Crystal & Case & Functional & Remark & Transition level above valence band of 3C-SiC (0/-1) [eV] \\
\hline
threefold-coordinated Si with two C and one O neighbours near the SiO$_{2}$/3C-SiC(001) interface & 0.8 Å into the 3C-SiC from interface 1 & HSE06 & one site in one model; one charge is only metastable; this method failed its lab check & 2.67 \\